Zn$_{4}$Rh$_{8}$CdMgSi$_{2}$ [I4/mmm] by DFT (r2SCAN) => DOS near E$_{F}$ (about ±0.4 eV) 0.313 states/eV per atom